DFT results

Q: What does LDA give for rock salt Ga0.75Sc0.25N with Lu on 4.17% of the cation sites (stress-free, one quasi-random Ga34Sc12Lu2N48 cell) (remark: the same calculation in r2SCAN+rVV10 missed its lab check)?
A: The total energy relative to the wurtzite structure is 402.4 meV per formula unit.

Q: What does r²SCAN+rVV10 give for sphalerite-structure AlN:(Mg,Si) with 12.5 at.% Mg and 12.5 at.% Si relative to all cations (zero stress, one Al<sub>36</sub>Mg<sub>6</sub>Si<sub>6</sub>N<sub>48</sub> special quasirandom structure (SQS)) (remark: not checked against measurements)?
A: The total energy relative to the wurtzite structure is 8.1 meV per formula unit.